formula; space group; system; method; bond distance r_Ga–As (bond with the largest elongation, shear strain 38.5%) [Å]
gallium arsenide (GaAs); F-43m; in shear on (111) along [1-10], other stresses relaxed; DFT-r2SCAN; 2.580